Computed values

gas-phase ion-pair formation e⁻ + SbH2Et → SbHEt⁺ + H⁻ + e⁻ / ωB97M-V//ωB97X-D3(BJ) (remark: not checked against measurements) / thermochemical threshold E_th(0 K): 9.74 eV
IrSi (Pnma, #62), chemical (antisite) disorder, LRO parameter 0.50, ordered = 1, random = 0 / PBEsol (remark: the lattice partly rebuilt itself on relaxing; a cell changed shape, which a film might not allow; not fully relaxed) / minimum Ir–Ir nearest-neighbor distance: 2.52 Å / shortest Ir–Si distance: 2.24 Å / minimum Si–Si nearest-neighbor distance: 2.30 Å